First-principles data

DFT-PBE predicts that cerium oxytelluride (Ce2O2Te) [I4/mmm] has a magnetic moment per atom of 0.40 μ_B/atom.
DFT-PBE gives Lu2FeB4 (lutetium iron boride) [Ibam] a magnetic moment per atom of 0.25 μ_B/atom.
DFT-PBEsol predicts that Co3Ge2 [P-6m2] has a magnetic moment per atom of 0.38 μ_B/atom.
DFT-PBE gives KCrAs2O7 [C2] (-4.5% biaxial strain in the (001) plane) a magnetic moment per atom of 0.27 μ_B/atom.
DFT-r2SCAN gives the Mn-Co compound MnCo7 [P4/mmm] a magnetic moment per atom of 1.94 μ_B/atom.
DFT-PBEsol gives VSnSe4 (vanadium tin selenide) [P2/m] a magnetic moment per atom of 0.14 μ_B/atom.
rVV10 gives Sr2Co2O5 (strontium cobalt oxide) [P4/mmm] a magnetic moment per atom of 0.56 μ_B/atom.
DFT (LDA) predicts that Ti2NbVO8 (titanium niobium vanadium oxide) [Pmmm] has a magnetic moment per atom of 0.13 μ_B/atom.
RPBE gives RuCo [Pm-3m] a magnetic moment per atom of 0.81 μ_B/atom.
DFT-r2SCAN gives O6SbScV2 [R3] a magnetic moment per atom of 0.00 μ_B/atom.
PBE+D2 gives CoNi2Cu [R3m] a magnetic moment per atom of 0.69 μ_B/atom.
DFT-PBE predicts that manganese telluride (MnTe) [Cmcm] (-2.4% uniaxial strain along [010]) has a magnetic moment per atom of 0.00 μ_B/atom.